Calculated properties

* (100)-oriented Fe$_3$Ni$_2$ surface [C2/m], film thickness 5.7 Å: EAM (force field) surface energy 1.96 J/m²
* CuInF4 [C2/m], (100) surface, 10.3 Å film: PBE+U+D3(BJ) (remark: doubtful) surface energy 1.05 J/m²